Computed values

excess sulfur atom in a-TiN, mean of the values at each cell's most stable position
functional: r²SCAN
remark: a most stable site has a host atom moved to another place, and a lower one may have been missed; a learned potential made the glass
nearest-neighbour distance of S: 2.41 Å
CN of S: 6